DFT results

Calculations on the (101) surface of TbNiGe [Pnma] with RPBE (remark: on (101), next to Ni and Tb) yield a RPBE energy of CH4 fragments coadsorbed on neighboring sites of -0.24 eV.
With RPBE, we obtain for the (02-21) surface of La3ThRu6Os2 [R-3m] (remark: on (02−21), C next to La and Ru, H to Ru and Th) a RPBE energy of CH4 fragments coadsorbed on neighboring sites of -0.58 eV.